Simulation summary

ωB97M-V//ωB97X-D3(BJ) predicts that gaseous RuS (name: ruthenium monosulfide) (remark: not checked against measurements; a ground state's spin is unsure) has an adiabatic ionization energy of 8.34 eV.
rev-vdW-DF2 predicts that RuO2 adsorbed on the Ru(0001) surface precovered with 5.9 × 10^14 I atoms/cm² (slab cell with a surface area of 1.02 nm²) (remark: this method missed its lab check on clean surfaces) has an adsorption energy (negative if bound) of -4.01 eV and a change in adsorption energy from the clean surface (positive if weaker) of 1.02 eV.
PBE0-D3(BJ)/SMD//B3LYP-D4 gives the aqueous cleavage of the Si-Si bond of SiH2(SiH3)-SiH3 (a cluster model of silicon) by acid hydrolysis with H3O⁺ (3 further explicit waters, etchant at 1 mol/L, direct path with no adduct) (remark: this method missed its lab check; probably too high, as the hydronium must stay beside the bond) a Gibbs energy barrier at 25 °C (largest rise from the reactants or any minimum reached first) of 174.5 kJ/mol and a log10 of the Eyring rate per bond in s⁻¹ (25 °C, 1 mol/L of etchant) of -17.8.
PBEsol ΔSCF on r²SCAN geometries gives a Ti atom (bonded to 1 H at 2.03 Å, 2 C at 2.10 to 2.11 Å and 2 Al at 2.80 to 2.96 Å; bonded to the added H; 4.1 Å into the electrode from the electrode's outer plane) at interstitial H (4.1 Å into the electrode from the electrode's outer plane) in a stack of m-HfO2(001) between two Ti3AlC(001) contacts (remark: atoms' shifts narrowly missed their lab check; one small model of the interface; the stack's own moments are left out) a core-level Ti 2p binding-energy shift (relative to the same atom without the defect) of -0.02 eV, an initial-state part of the Ti 2p shift (relative to the same atom without the defect) of -0.01 eV and a final-state (screening) part of the Ti 2p shift (relative to the same atom without the defect) of -0.01 eV.
DD-PBE0 on HSE06 geometries gives the P_Si-Ga_Si complex in quartz (silicon dioxide) (space group P3_221) (charge -1, spin 1/2, about C1 symmetry, nucleus: Si with 4 O at 1.61 to 1.62 Å, 3.03 Å from the atom with the most spin) (remark: this charge is never the stable one; the isotropic part lacks core polarization) an isotropic ²⁹Si hyperfine coupling a of 4.58 MHz and an axial ²⁹Si hyperfine coupling b (A∥ = a + 2b) of -1.14 MHz.
r²SCAN on r²SCAN+rVV10 geometries predicts that an isolated slab with 8 metal-atom layers built from bulk P42/nmc ZrO2 in the (100) orientation (both surfaces with 2 × (2 F in place of one O) per 37 Å² cell each, indexed to a 3.6 Å × 3.6 Å × 5.2 Å cell) (remark: not checked against measurements) has a surface energy (mean of both faces, relative to the crystal and free HF and H2O at 0 K) of -0.50 J/m2, an energy relative to the bulk monoclinic (P21/c) phase and free HF and H2O at 0 K of -66.9 meV per cation, an energy of the crystal that it was cut from relative to the bulk monoclinic (P21/c) phase of 79.8 meV per cation and a magnitude of the difference between its faces' vacuum levels of 0.00 eV.
r²SCAN+SOC + Boltzmann transport with a constant relaxation time gives the lutetium copper silicide LuCu2Si2 (space group I4/mmm) (r2SCAN-relaxed structure) (remark: the same calculation in r2SCAN missed its lab check on Hall coefficients for a constant mean free path) an ordinary weak-field Hall coefficient at 295 K (negative if electron-like) (field along a) of 1.23 ×10⁻¹⁰ m³/C, an ordinary weak-field Hall coefficient at 295 K (negative if electron-like) (field along c) of 0.271 ×10⁻¹⁰ m³/C and an ordinary weak-field Hall coefficient at 295 K (negative if electron-like) (averaged over directions) of 0.913 ×10⁻¹⁰ m³/C.
LDA on rescaled PBEsol geometries predicts that the (775) surface of Cu (copper) (space group Fm-3m) (vicinal to (111), no surface reconstruction) (remark: not checked against measurements) has a work function of 5.04 eV. In the lab, Cu (Fm-3m) shows a work function of 4.5 eV (photoelectric).
r²SCAN+rVV10 gives a Cl atom (bonded to Si) of intact adsorbed Si(nPr)Cl3 on amorphous Al2O3 with 7.2 OH per nm² (coverage 0.90 per nm²) (remark: one small patch, and a learned potential made the glass; the surface is metastable, as it has a lower form; at best metastable, as a reacted form is lower; a bond of the surface opens) a bond length Cl-Si of 2.08 Å and a height above the adsorbate-free surface's top heavy atom of 0.8 Å.
ωB97X-D3(BJ) predicts that the bimolecular gas-phase insertion step SiF2 + TiI4 → Ti(SiF2I)I3 (remark: the bond is only partly broken in the product) has a Ti-I distance (broken bond, in the product) of 2.77 Å, a Ti-I Mayer bond order (broken bond, in the product) of 0.70, a Ti-Si distance (new bond in the product) of 2.44 Å, a Ti-Si Mayer bond order (new bond in the product) of 0.87, a Si-I distance (new bond in the product) of 2.52 Å and a Si-I Mayer bond order (new bond in the product) of 0.82.
r²SCAN+rVV10 gives one W atom on a free-standing 1H-MoS2 sheet with an O impurity on one S site of the upper surface (deposited from above, final relaxed position) (remark: the atom pulls one of the sheet's from its place) a Bader charge of W of 1.14 e, a Hirshfeld moment of W of 2.21 μB, a net spin moment of 4 μB, a shortest W-O distance of 2.02 Å, a shortest W-S distance of 2.23 Å and a shortest W-Mo distance of 2.62 Å.
DFT (LDA) gives polar orthorhombic HfO2 (space group Pca2_1) with 6.25% of the cations replaced by In and 6.25% by Nb (σ = 0, Hf28In2Nb2O64 SQS (one configuration), lowest path found for P reversal of 32 f.u., no constraint on the path) (remark: not checked against measurements) a switching barrier of 49.5 meV per formula unit.
RPBE//rev-vdW-DF2 predicts that the (102) surface of PtSi (platinum silicide) (space group Pnma) (outer planes as cut: Pt/Pt/Si/Pt at depths of 0.0/0.6/1.2/1.3 Å, axes: 5.7 × 3.6 × 6.0 Å) (remark: not checked against measurements) has a surface energy (at mid-range chemical potentials) of 1.19 J/m2.
LAK on r²SCAN geometries gives an O atom (bonded to 3 Ga at 1.86 to 1.92 Å) (the 2nd highest in coupling of 3 such) in amorphous GaZnO_x (Ga/Zn = 5/1) (defect-free, melt-quenched sample 2) (remark: such values missed their lab check; a learned potential made the glass) a quadrupole coupling C_Q of ¹⁷O of 4.90 MHz.
rev-vdW-DF2 on r²SCAN+rVV10 geometries predicts that isolated Sn atom on substrate-free 1T-ZrS2 single layer with a cross-layer S vacancy pair on nearest-neighbour top and bottom sites (remark: not checked against measurements; may not be converged; the empty opening is metastable; assumes that the spin changes freely) has a barrier to pass through the sheet from where it lands of 0.65 eV.
DFT-r2SCAN gives Ge on Si's site in beta-Si3N4 (space group P63/m) (charge 0) (remark: such values missed their lab check) an initial-state N 1s binding-energy shift from the perfect crystal (one atom 1.8 Å from the defect's centre, the lower in value of 2 sorts there) of 0.08 eV, an initial-state N 1s binding-energy shift from the perfect crystal (mean over 3 atoms 1.8 Å from the defect's centre, the higher in value of 2 sorts there) of 0.14 eV, an initial-state N 1s binding-energy shift from the perfect crystal (one atom 3.1 Å from the defect's centre) of 0.10 eV, an initial-state N 1s binding-energy shift from the perfect crystal (one atom 3.3 Å from the defect's centre) of 0.06 eV and an initial-state N 1s binding-energy shift from the perfect crystal (mean over 2 atoms 3.4 Å from the defect's centre) of 0.06 eV.
DFT-HSE06 gives In on C's site in C (space group Fd-3m) (in its lowest form at each charge) a relaxation volume (charge +1, Fermi level at the valence band top) of 15.7 Å³, a relaxation volume (charge +1, Fermi level at the conduction band bottom) of 16.5 Å³, a slope of the formation energy with tensile biaxial strain in the (001) plane (charge +1, Fermi level at the valence band top) of -811 meV/%, a slope of the formation energy with tensile strain under uniaxial stress along [110] (charge +1, Fermi level at the valence band top, minimum over orientations) of -442 meV/% and a slope of the formation energy with tensile strain under uniaxial stress along [110] (charge +1, Fermi level at the valence band top, maximum over orientations) of -361 meV/%.
rev-vdW-DF2 predicts that CH3NHC adsorbed on Mo(110) (remark: this method missed its lab check) has a formation energy (against CH4(g), NH3(g) and H2(g)) of 1.11 eV.
ωB97M-V//ωB97X-D3(BJ) predicts that the gas-phase dissociation AlMeCl⁻ → AlMe + Cl⁻ (remark: not checked against measurements) has a dissociation energy at 0 K of 1.51 eV.
PBE0-D3(BJ)//ωB97X-D3(BJ) predicts that the gas-phase ion-pair formation e⁻ + MoMeF → MoF⁺ + CH3⁻ + e⁻ (remark: not checked against measurements) has a thermochemical threshold energy at 0 K of 10.53 eV.
PBEsol on HSE06 geometries predicts that Al on Hf's site in HfZrO4 (space group Pc) (polar orthorhombic phase, Hf and Zr in alternate (001) planes, charge +1, spin 1, about C1 symmetry, nucleus: O with 1 Al at 1.94 Å, 1 Zr at 2.41 Å and 1 Hf at 2.57 Å, with the most spin) (remark: a lower, rearranged state exists) has an isotropic ¹⁷O hyperfine coupling a of -14.9 MHz, an axial ¹⁷O hyperfine coupling b (A∥ = a + 2b) of -46.7 MHz, a quadrupole coupling eQVzz/h of ¹⁷O of -9.12 MHz and a net spin on the atom (in its Voronoi cell) of 0.709 electrons.
rev-vdW-DF2 gives inward diffusion of N at the Rh(111) surface (1.8 N atoms/nm², from its most stable site up to 2.15 Å deep to that 2.15 to 4.3 Å deep) an overall barrier (without zero-point energy) of 2.61 eV, a zero-point correction to the barrier of -0.02 eV and a rate prefactor (300 °C) of 7.8e+12 s⁻¹.
HSE06 on r²SCAN geometries gives a Zn atom (bonded to 4 O; 3.31 Å from the defect) at an O vacancy (charge 0; the missing O was bonded to 2 Ga and 1 Zn; nearest metals In at 2.1 Å, Zn at 2.1 Å, Ga at 2.2 Å, Ga at 2.9 Å and In at 3.2 Å) in InGaZnO4 in the amorphous state (remark: such values missed their lab check; a learned potential made the glass) a quadrupole coupling C_Q of ⁶⁷Zn of 24.6 MHz.
DFT-r2SCAN gives N substituting for Pd in an off-center position in PdAl intermetallic (space group P2_13) (remark: a host atom left its site as it relaxed) a relaxation volume (216-site supercell) of 0.0 Å³, a distance from the defect atom to the nearest Al atom of 1.88 Å, a displacement of the N defect atom from the center of its site of 1.14 Å and a Bader charge of the N defect atom of -2.35 e.
HSE06 on r²SCAN+rVV10 geometries predicts that layered hexagonal Al0.75Sc0.25N doped with 8.33 cat% Ga, held flat (film constrained in plane to the (0001) net of the wurtzite phase, equibiaxial strain -1%, alloy modeled by one Al32Sc12Ga4N48 SQS) (remark: not checked against measurements) has an energy relative to the wurtzite film of 379.7 meV per formula unit.
HSE06-D3(BJ)//r²SCAN+rVV10 gives the reaction Hf* + 4 Cl* + 2 PEt3(g) → Hf vacancy + HfCl4(PEt3)2(g) at a top Hf atom (originally bonded to 4 O and 3 Cl) on chlorinated monoclinic HfO2(-111) surface at a Cl coverage of 9.2 nm⁻² (1.31 nm² slab cell) (remark: not checked against measurements; includes the strain of a crowded layer; may include a rearrangement of the surface) an overall reaction energy per atom removed of -0.37 eV.
a collision-limit estimate on CCSD(T)//PBE0-D3(BJ) gives the gas-phase reaction SbH2I → SbH2 + I (remark: not checked against measurements) a log10 of an upper bound on the high-pressure rate constant in s⁻¹ (200 °C) of -6.6, a log10 of an upper bound on the high-pressure rate constant in s⁻¹ (300 °C) of -2.7 and a log10 of an upper bound on the high-pressure rate constant in s⁻¹ (400 °C) of 0.0.
DD-RSH-CAM predicts that Cr on Al's site in zinc-blende AlAs (space group F-43m) has a distance from the Cr atom to its nearest neighbour, As (charge +1) of 2.50 Å, a displacement of the Cr atom from the lattice site (charge +1) of 0.10 Å, a distance from the Cr atom to its nearest neighbour, As (charge 0) of 2.49 Å, a displacement of the Cr atom from the lattice site (charge 0) of 0.08 Å, a distance from the Cr atom to its nearest neighbour, As (charge -1) of 2.51 Å and a displacement of the Cr atom from the lattice site (charge -1) of 0.01 Å.
optB88-vdW//rev-vdW-DF2 predicts that CHCCHCC on a ScSi(010) surface terminated by both Sc and Si atoms (indexed with c < a < b) (remark: the same calculation in rev-vdW-DF2 missed its lab check) has a formation energy (against CH4(g) and H2(g)) of 6.95 eV.
PBEsol on HSE06 geometries predicts that a vacancy of Ga next to a vacancy of P in zinc-blende GaP (space group F-43m) (charge -3, spin 1/2, about Cs symmetry, nucleus: Ga with 3 P at 2.39 to 2.41 Å, with the most spin) has a net spin on the atom (in its Voronoi cell) of 0.347 electrons.
harmonic transition-state theory on RPBE//rev-vdW-DF2 predicts that CH3CH2CH2CH3(a) → CH3CH2CH2CH2(a) + H(a) on the Al-terminated (100) face of RuAl has a log10 of the backward rate constant in s⁻¹ (300 °C, per site at unit coverages) of -0.2 and a log10 of the reaction probability per collision from the gas (300 °C) of -19.3.
ωB97M-V//PBE0-D3(BJ) predicts that the gas-phase reaction Al(iBu)3 + H2O → Al(iBu)2(OH) + isobutane (remark: not checked against measurements; the reactants first form a complex; the barrier from the reactants' complex may be much higher) has an activation enthalpy at 298 K (one step, from separated reactants) of -9.7 kJ/mol, a Gibbs energy of activation at 298 K and 1 bar (one step, from separated reactants) of 33 kJ/mol, a Gibbs energy of activation at 500 K and 1 bar (one step, from separated reactants) of 63 kJ/mol and a Gibbs energy of activation at 700 K and 1 bar (one step, from separated reactants) of 92 kJ/mol.